Computed values

Calculations on a substitutional Li impurity at the Zr site in baddeleyite (ZrO2) (charge -2, spin 1/2, about C1 symmetry, nucleus: Zr with 7 O at 2.05 to 2.27 Å, 4.77 Å from the atom with the most spin) with DD-PBE0 on HSE06 geometries (remark: this charge is never the stable one; the isotropic part is numerically unsure by about 3 MHz; the isotropic part lacks core polarization) yield an isotropic hyperfine parameter a for zirconium-91 of -1.14 MHz.